Simulation summary

Ir$_3$Rb$_2$Ge$_2$As (Cmcm) by DFT-r2SCAN => bulk modulus B$_0$ 48 GPa
Ac4FeAl3O12 (Im-3m) by r2SCAN+U => bulk modulus B$_0$ 198 GPa
Cu2MgSiTe4 (Pc) by r2SCAN+rVV10 => bulk modulus B$_0$ 54 GPa
ZrOSe (P4/nmm) by r2SCAN+rVV10 => bulk modulus B$_0$ 65 GPa